wurtzite gallium(III) nitride, Ge_Ga-Li_Ga associate, charge 0, spin 1/2, about Cs symmetry, nucleus: Li with 3 N at 1.95 to 2.01 Å, part of the defect, 2.43 Å from the atom with the most spin / HSE06 / smallest-magnitude principal component of the ⁷Li HFC tensor: -0.33 MHz / ⁷Li A-tensor eigenvalue with the second-largest absolute value: -8.11 MHz / ⁷Li principal hyperfine coupling constant of largest magnitude: -8.30 MHz